DFT results

- Sr2Ti2O5 in P4/mmm: DFT-HSE06 formation energy -3.0 eV atom⁻¹
- Hf2Ta6SiGe3 in C2, no. 5: OFR2 formation energy -0.4 eV atom⁻¹
- NiAu2 in Cmmm, no. 65: PET-OMat-S (machine-learned potential) formation energy 0.1 eV atom⁻¹
- TiPdNiGa in F-43m: PET-OMat-S (machine-learned potential) formation energy -0.6 eV atom⁻¹
- SrAuIn in Pnma, no. 62: SevenNet-l3i5 (machine-learned potential) formation energy -0.7 eV atom⁻¹
- LaPdCuLi in R3m, no. 160: DFT-r2SCAN formation energy -0.4 eV atom⁻¹
- K2CP2 in I4/mmm, no. 139: rSCAN (remark: doubtful: it includes the strain energy of another functional's geometry) formation energy -0.2 eV atom⁻¹
- cubic perovskite BaRuO3 in Pm-3m: DFT-PBEsol (remark: doubtful) formation energy -1.8 eV atom⁻¹
- Ti2TaVN2 in P4mm: DFT-PBEsol formation energy -1.3 eV atom⁻¹
- SrCu3Ge4O12 in Im-3, no. 204: DFT-PBEsol formation energy -1.5 eV atom⁻¹
- CsPbGeO3F in P-6m2, no. 187: DFT-PBEsol formation energy -1.5 eV atom⁻¹
- HfSn2Se6 in C2/m, no. 12: DFT-r2SCAN (remark: doubtful: it includes the strain energy of another functional's geometry) formation energy -0.8 eV atom⁻¹
- WSnPtS6 in P3m1, no. 156: DFT-HSE06 (remark: doubtful: it includes the strain energy of another functional's geometry) formation energy -0.4 eV atom⁻¹
- Mo3Ru2 in R-3m: DFT (LDA) (remark: doubtful: it includes the strain energy of another functional's geometry) formation energy 0.2 eV atom⁻¹
- Sr4GeSeI2 in P2/m, no. 10: DFT-PBEsol formation energy -1.5 eV atom⁻¹
- CdBe2S2Se in R3m, no. 160: DFT-r2SCAN formation energy -0.8 eV atom⁻¹